Calculated properties

LaZn5 (P6/mmm); r2SCAN; density 7.22 g/cm³; states at Fermi level 0.35 per eV per atom
K$_{2}$TaSbO$_{6}$ (Imma); r2SCAN; density 5.41 g/cm³; energy above competing phases 27 meV/atom; cohesive energy 5.25 eV/atom
MgSn2 (I41/amd); r2SCAN; density 5.83 g/cm³; energy above competing phases 160 meV/atom; cohesive energy 2.71 eV/atom; states at Fermi level 0.45 per eV per atom
TlBiS$_{2}$ (P6$_{3}$/mmc); optB86b-vdW; density 7.36 g/cm³
CNCl (Pmmn); rev-vdW-DF2; density 1.71 g/cm³; energy above competing phases 447 meV/atom
ThRhGe$_{3}$ (I4mm); r2SCAN; density 9.46 g/cm³; energy above competing phases 26 meV/atom; cohesive energy 5.29 eV/atom; states at Fermi level 0.29 per eV per atom
Na$_{3}$BP$_{2}$ (P2$_{1}$/c); r2SCAN; density 1.73 g/cm³; energy above competing phases 2 meV/atom; cohesive energy 3.18 eV/atom; vs observed: density 1.696 g/cm³ (monoclinic, single crystal, X-ray density)
Na$_{3}$Ca$_{2}$SbO$_{6}$ (C2/m); r2SCAN; density 3.92 g/cm³; energy above competing phases 8 meV/atom; cohesive energy 4.57 eV/atom
ThNiH$_{3}$ (Pm-3m); r2SCAN; density 10.10 g/cm³; energy above competing phases 195 meV/atom; cohesive energy 3.84 eV/atom; states at Fermi level 0.39 per eV per atom
ordered WSe$_{1.5}$S$_{0.5}$ (P-6m2); optB86b-vdW; density 8.46 g/cm³
Ti2O3(C2O4) (C2/m); r2SCAN+D4; density 3.01 g/cm³; energy above competing phases 74 meV/atom
1H-CaAlSi (P-6m2); r2SCAN; density 2.37 g/cm³; energy above competing phases -6 meV/atom; states at Fermi level 0.32 per eV per atom
K3TlO2 (Iba2); BEEF-vdW; density 3.93 g/cm³
Ca4SbCl5 (C2/m); r2SCAN+rVV10; density 2.62 g/cm³; energy above competing phases 68 meV/atom; cohesive energy 4.18 eV/atom
RbNa$_{2}$Au$_{3}$Bi$_{2}$ (P-3m1); r2SCAN+rVV10; density 7.23 g/cm³; energy above competing phases 146 meV/atom; cohesive energy 2.68 eV/atom
Be(BF$_{4}$)F (Cc); r2SCAN+rVV10; density 2.41 g/cm³; cohesive energy 5.31 eV/atom
NbNiP$_{2}$ (P6$_{3}$/mmc); r2SCAN; density 6.11 g/cm³; cohesive energy 4.79 eV/atom; states at Fermi level 0.922 per eV per atom; vs observed: NbNiP2 (orthorhombic, Pnma): density 6.25 g/cm³ (directly measured density)
Li4BaAl (Cmcm); r2SCAN; density 1.97 g/cm³; energy above competing phases 85 meV/atom; cohesive energy 1.99 eV/atom
BaAs$_{2}$ (P2$_{1}$/c); r2SCAN+rVV10; density 5.32 g/cm³; energy above competing phases 1 meV/atom; cohesive energy 3.77 eV/atom
Cs2YCuBr6 (Fm-3m); r2SCAN; density 4.51 g/cm³; energy above competing phases 32 meV/atom; cohesive energy 3.51 eV/atom
Rb$_{2}$TlPb$_{3}$F$_{9}$ (P31m); r2SCAN; density 6.62 g/cm³; energy above competing phases 27 meV/atom; cohesive energy 3.87 eV/atom
Zn$_{8}$BN (P3m1); PBEsol; density 6.63 g/cm³; states at Fermi level 0.15 per eV per atom
LiReO$_{4}$ (P2/c); r2SCAN; density 6.48 g/cm³; energy above competing phases 47 meV/atom; cohesive energy 5.36 eV/atom; vs observed: LiReO4 (P-1): density 4.81 g/cm³
GaSbO$_{3}$ (R3m); r2SCAN+rVV10; density 6.40 g/cm³; energy above competing phases 98 meV/atom; cohesive energy 4.57 eV/atom
BaAu$_{5}$ (P6/mmm); r2SCAN; density 13.96 g/cm³; energy above competing phases -39 meV/atom; cohesive energy 3.68 eV/atom; states at Fermi level 0.48 per eV per atom
BaP$_{2}$O$_{5}$F$_{2}$ (C2); LDA; density 4.03 g/cm³
lautite (CuAsS) (Pnma); r2SCAN; density 4.90 g/cm³; energy above competing phases -24 meV/atom; cohesive energy 3.48 eV/atom; vs observed: CuAsS (lautite, Pna21): density 4.818 g/cm³ (calculated from X-ray cell)
Ti$_{2}$O (Pnnm); r2SCAN; density 5.11 g/cm³; energy above competing phases 12 meV/atom; states at Fermi level 0.30 per eV per atom; vs observed: Ti2O (hexagonal, P-3m1): density 5 g/cm³ (X-ray density)
LaPtSb (F-43m); r2SCAN; density 9.46 g/cm³; energy above competing phases 43 meV/atom; cohesive energy 5.35 eV/atom
CsBiTe (P4/nmm); r2SCAN+rVV10; density 6.24 g/cm³; energy above competing phases 234 meV/atom; cohesive energy 2.48 eV/atom; states at Fermi level 0.30 per eV per atom
Cs2NaRhF6 (R-3m, no. 166); r2SCAN+rVV10; density 5.00 g/cm³; energy above competing phases -53 meV/atom; cohesive energy 4.07 eV/atom
CaMg$_{2}$I$_{3}$Br$_{3}$ (P31m); optB88-vdW; density 4.02 g/cm³